DFT results

With r²SCAN, we obtain for LiYNiSn (F-43m) a volume per atom of 17 A^3/atom.